{"compound": "FeCoNi2", "space_group": "Pmm2", "method": "PBEsol", "magnetic moment [μB per atom]": 1.4}
{"compound": "cubic PdSe2", "system": "under 4 GPa", "method": "r2SCAN", "density of states within about 0.4 eV of the Fermi energy [states/eV per atom]": 0.532}